DFT results

When BiMnO3 in C2/c (transition: Curie) is calculated with r2SCAN+U fit to orders, the mean-field T$_{C}$ from exchange constants fitted to the energies of magnetic configurations is 405 K, the Weiss temperature θ from a fit to spin-configuration energies is 405 K, the magnon bandwidth from energy mapping is 106 meV and the magnon stiffness by total-energy mapping analysis is 103 meV Å². Measurements on BiMnO3 (monoclinic distorted perovskite) find a Curie-Weiss temperature of 110 K (magnetic susceptibility).
When Mn$_{2}$VF$_{6}$ in P$\bar{3}$1m (transition: Curie) is calculated with r2SCAN fit to orders, the mean-field T$_{C}$ from exchange constants fitted to the energies of magnetic configurations is 65 K, the Weiss temperature θ from a fit to spin-configuration energies is -70 K, the magnon bandwidth from energy mapping is 18 meV and the magnon stiffness by total-energy mapping analysis is 34 meV Å².
We ran r2SCAN fit to orders on Ni3Fe2GeO8 in R-3m (transition: Curie) and found that its mean-field T$_{C}$ from exchange constants fitted to the energies of magnetic configurations is 694 K.
We ran r2SCAN fit to orders, mean field on silver chromium diselenide in Fd$\bar{3}$m (transition: Curie) and found that its mean-field T$_{C}$ from exchange constants fitted to the energies of magnetic configurations is 216 K.
We ran r2SCAN+U+rVV10 fit to orders, mean field on cesium chromium trichloride in I4/mcm and found that its mean-field T$_{C}$ from exchange constants fitted to the energies of magnetic configurations is 294 K.
We ran r2SCAN+U fit to orders, mean field on LiCr$_{2}$O$_{4}$ in Pmc2$_{1}$ and found that its mean-field T$_{C}$ from exchange constants fitted to the energies of magnetic configurations is 695 K.
When GaCrSe$_{3}$ in R3m is calculated with r2SCAN+rVV10 fit to orders, mean field, the mean-field T$_{C}$ from exchange constants fitted to the energies of magnetic configurations is 345 K.
When CsKFe2O4 in I-4 (transition: Curie) is calculated with r2SCAN fit to orders, mean field, the mean-field T$_{C}$ from exchange constants fitted to the energies of magnetic configurations is 1873 K.
When Fe3VO6 in R-3 (transition: Curie) is calculated with r2SCAN+U fit to orders, mean field, the mean-field T$_{C}$ from exchange constants fitted to the energies of magnetic configurations is 920 K.
We ran r2SCAN+U fit to orders, mean field on NiCrO(PO$_{4}$) in C2/c (transition: Curie) and found that its mean-field T$_{C}$ from exchange constants fitted to the energies of magnetic configurations is 73 K.
We ran PBE+U fit to orders, mean field on vanadium(III) oxyfluoride in Pmn2$_{1}$ (transition: Curie) and found that its mean-field T$_{C}$ from exchange constants fitted to the energies of magnetic configurations is 392 K.
We ran PBE+U fit to orders, mean field on Cr$_{2}$VWO$_{8}$ in C2/m (transition: Curie) and found that its mean-field T$_{C}$ from exchange constants fitted to the energies of magnetic configurations is 172 K.
We ran r2SCAN fit to orders, mean field on BrCoO4Re in P6_3mc, no. 186 (transition: Curie) and found that its mean-field T$_{C}$ from exchange constants fitted to the energies of magnetic configurations is 20 K.
We ran r2SCAN+rVV10 fit to orders, mean field on CrTeI in I4$_{1}$md (transition: Curie) and found that its mean-field T$_{C}$ from exchange constants fitted to the energies of magnetic configurations is 521 K.
When CrMoO4 in Cmmm (transition: Curie) is calculated with PBE+U fit to orders, mean field, the mean-field T$_{C}$ from exchange constants fitted to the energies of magnetic configurations is 304 K.
We ran r2SCAN+U fit to orders, mean field on RbMnF$_{4}$ in C2/m (transition: Curie) and found that its mean-field T$_{C}$ from exchange constants fitted to the energies of magnetic configurations is 150 K.
We ran r2SCAN+U fit to orders, mean field on Rb2CrF4 in Cmce (transition: Curie) and found that its mean-field T$_{C}$ from exchange constants fitted to the energies of magnetic configurations is 124 K.
We ran r2SCAN+U fit to orders, mean field on Fe$_{2}$OF$_{3}$ in C2/m (transition: Curie) and found that its mean-field T$_{C}$ from exchange constants fitted to the energies of magnetic configurations is 486 K.
When MgCr2S4 in Fd-3m (transition: Curie) is calculated with r2SCAN fit to orders, mean field, the mean-field T$_{C}$ from exchange constants fitted to the energies of magnetic configurations is 192 K.